Task: estimate the r2SCAN result for Ba2ZnGa4Si3 (P-4m2).
Answer: permittivity at 633 nm (ε1) -0.39 and permittivity at 633 nm (ε2) 27

Q: What does r2SCAN give for PtAu4 (I4/m, #87)?
A: The permittivity at 633 nm (ε1) is -4.7 and the permittivity at 633 nm (ε2) is 14.